Crystal; Space group; System; Functional; Result
InGa4PSb4; I-4; -; r2SCAN meta-GGA; mh* (harmonic average over directions) 0.079 m₀
CaPbTe2; P4/mmm; at the lattice parameters of CaSnTe2; TASK; CBM effective mass 0.16 m₀
Ge5Si7C4; Pm; +2% uniaxial strain along [001]; PBEsol+D3(BJ); calculated electronic band gap 0.0 eV
MnNi5Cu6; Immm; at 9 GPa; r2SCAN meta-GGA; "unit-cell parameter a 3.488 Å; lattice parameter b 7.036 Å; unit-cell edge length c 10.47 Å; density 9.428 g/cm3; mean nearest-neighbour distance 2.445 Å; shortest bond length from Ni to its first coordination sphere 2.437 Å"